DFT results

- Zn$_{4}$Ge$_{2}$SnSiN$_{8}$ (space group #1): HSE06 (remark: doubtful: it includes the strain energy of another functional's geometry) mixing energy relative to Zn$_{2}$GeSiN$_{4}$ and Zn$_{2}$GeSnN$_{4}$ in the Pc structure -1.653 meV atom⁻¹